{"formula": "cubic diamond (carbon)", "case": "Be–vacancy pair (Be_C–Va_C), q = -1, S = 1/2, approximate Cs symmetry", "xc": "HSE06", "total spin-up minus spin-down population of the Be atoms [electrons]": -0.02, "total spin-up minus spin-down population of the C atoms [electrons]": 1.02}
{"formula": "monoclinic gallium sesquioxide", "case": "Be replacing Ga, net charge 0, electron spin 1/2, host Ga site with 4 bonds to O averaging 1.84 Å, symmetry close to Cs", "xc": "DD-PBE0 on HSE06 geometries", "total spin-up minus spin-down population of the Be atoms [electrons]": -0.01, "total spin-up minus spin-down population of the Ga atoms [electrons]": -0.02, "total spin-up minus spin-down population of the O atoms [electrons]": 1.02}